Simulation summary

Task: estimate the r2SCAN meta-GGA result for an O atom (bonded to 1 In and 2 Ga; 2.70 Å from the defect) at an O vacancy holding one H (charge +1; as H on metal; the missing O was bonded to 2 In and 2 Ga; nearest metals Ga at 1.9 Å, Ga at 2.4 Å, In at 2.4 Å, In at 2.8 Å and In at 3.4 Å) in amorphous In-Ga-Zn-O (In:Ga:Zn = 2:3:1) (remark: such values missed their lab check; a learned potential made the glass).
Answer: oxygen-17 quadrupolar coupling C_Q 4.79 MHz and electric field gradient asymmetry parameter 0.57